DFT results

rev-vdW-DF2 run on NH2NH adsorbed on Ru(0001) precovered with 5.9 O per nm², 1.02 nm² cell finished: net Bader charge of the adsorbate = -0.15 e, adsorption-induced work function shift Δφ = -1.09 eV, highest harmonic wavenumber of the adsorbate = 3366 cm⁻¹
rev-vdW-DF2 run on Mo(N(CH3)2) adsorbed on Mo(110) precovered with 10.7 O per nm², 1.12 nm² cell (remark: the layer rearranges into a higher form than its reference, and a lower one may exist; the layer has a lower arrangement that the search missed) finished: net Bader charge of the adsorbate = 0.48 e, adsorption-induced work function shift Δφ = -1.21 eV, highest harmonic wavenumber of the adsorbate = 3035 cm⁻¹